r2SCAN meta-GGA gives trigonal Li6MgPb2 (space group P3m1) (spin polarisation off) an atomic volume of 19.1 Å3/atom. r²SCAN+U predicts that monoclinic Al3VO6 (space group C2) has a ρ of 4.25 g/cm3 and an E_hull (compound itself excluded from the hull) of 15 meV per atom. r2SCAN meta-GGA gives cubic TiTc2Mn (space group Fm-3m) a highest magnetic moment on any atom of 2.96 μB, a magnetization of 0.00 T, a spin polarization ratio at the Fermi energy (absolute value) of 0.0 % and an energy of the lowest non-ferromagnetic order relative to the ferromagnetic state of -56 meV per magnetic atom. DFT (PBE) predicts that trigonal Ba3SrTa2O9 (space group P-3m1) (spin polarisation off) has a calculated Eg^dir of 3.57 eV.